{"formula": "Pa2AlC2", "sg": "I4/mmm", "xc": "isotropic Eliashberg theory in r²SCAN", "isotropic Eliashberg Tc (r2SCAN) [K]": 0.0}
{"formula": "AcNi2Ge", "sg": "R-3m", "xc": "isotropic Eliashberg theory in r²SCAN", "isotropic Eliashberg Tc (r2SCAN) [K]": 0.0}